First-principles data

Task: estimate the LDA result for C3H3BrN2S3 (P21/m).
Answer: mean electron effective mass 3.50 electron masses

Q: What does HSE give for AlTaN₂O (P4mm) (under an applied pressure of 10 GPa)?
A: The mean electron effective mass is 0.53 electron masses.

Task: estimate the r2SCAN+D3(BJ) result for CO₂ (P4₂/mnm).
Answer: mean electron effective mass 0.71 electron masses

Task: estimate the GGA-PBEsol result for ScAuS₂ (R3̄m) (remark: doubtful).
Answer: mean electron effective mass 0.64 electron masses

Q: What does LDA give for fcc Ar?
A: The mean electron effective mass is 0.50 electron masses.
Experiment gives it an electron mass of 0.45 m_e (solid, from Wannier series of methyl iodide impurity, impurity absorption spectra).

Task: estimate the GFN1-xTB (tight binding) result for W₂MoSe₆ (P6̄m2) (remark: doubtful: it relaxed to a cell whose proportions differ from the given one's by over 8%).
Answer: mean electron effective mass 1.07 electron masses

Q: What does GGA-PBEsol give for ordered Na₀.₅Li₀.₅BC (P6̄m2) (+3% [0001] uniaxial strain)?
A: The mean electron effective mass is 1.01 electron masses.

Task: estimate the HSE result for Pb₂H₆Zn (P2₁/c).
Answer: mean electron effective mass 0.31 electron masses

Task: estimate the GGA-PBEsol result for MgZn₆Se₅Te₂ (R3m) (remark: doubtful: the gap is so narrow that the bands may be inverted).
Answer: mean electron effective mass 0.08 electron masses

Task: estimate the r²SCAN result for Rb₂Ag₂ZrSe₄ (C222) (under an applied pressure of 4 GPa).
Answer: mean electron effective mass 0.53 electron masses

Q: What does r2SCAN+D3(BJ) give for C6H8N2O2 (P21/c) (at 4 GPa)?
A: The mean electron effective mass is 2.25 electron masses.

Q: What does GGA-PBEsol give for Mg2HgZnS4 (I-42m) (+0.75% shear strain between [100] and [001])?
A: The mean electron effective mass is 0.19 electron masses.

Q: What does r²SCAN give for ZnAlInS₂Te₂ (C2) (remark: doubtful)?
A: The mean electron effective mass is 0.26 electron masses.

Q: What does r2SCAN+D3(BJ) give for C4H5N3O5 (P-1) (remark: doubtful)?
A: The mean electron effective mass is 4.85 electron masses.

Task: estimate the r²SCAN result for MgIn₂ZrN₄ (Pmm2).
Answer: mean electron effective mass 0.14 electron masses

Q: What does TASK give for Ba₂MgS₃ (P3̄m1)?
A: The mean electron effective mass is 0.45 electron masses.

Q: What does rVV10 give for C₄H₉NO₄Se (Pc) (remark: doubtful)?
A: The mean electron effective mass is 2.90 electron masses.

Q: What does GGA-PBEsol give for Cs₂AuAs (Cmcm) (fixed Cs₂AuSb cell)?
A: The mean electron effective mass is 0.28 electron masses.

Task: estimate the LDA result for CaHfN₂O₈ (P3̄) (remark: doubtful).
Answer: mean electron effective mass 3.97 electron masses

Q: What does HSE06+D3(BJ) give for C₆H₁₀Cl₄N₄Sn (P1̄) (remark: doubtful)?
A: The mean electron effective mass is 3.26 electron masses.

Task: estimate the rev-vdW-DF2 result for BaAs₂O₄ (R3̄m).
Answer: mean electron effective mass 1.85 electron masses

Q: What does HSE give for Li₂Si₃O₇ (Pbcm) (-0.8% [100] uniaxial strain)?
A: The mean electron effective mass is 0.54 electron masses.

Q: What does GLLB-SC give for B₈P₆SbAs (Amm2) (-3.6% [001] uniaxial strain)?
A: The mean electron effective mass is 0.29 electron masses.

Task: estimate the r2SCAN+rVV10 result for CdS (P3m1) (fixed HgS cell).
Answer: mean electron effective mass 0.15 electron masses
When unstrained CdS (P63mc) is measured, the electron mass is 0.2 m_e (300 K).